DFT results

## Bi2FeAlO6 (P4/mmm)
PBEsol+SOC results
net magnetization: 0.2 μB/atom